1. Y3Ir2Al3 (space group Pnma): r²SCAN V_zz(Ir) -13.3 ×10²¹ V/m², Ir-site field-gradient asymmetry parameter 0.88, magnitude of e²qQ/h at the Ir site 262 MHz, highest ν_NQR(Ir) 147 MHz
2. V2WAl (space group Ama2): r²SCAN energy above the ground-state hull 71 meV per atom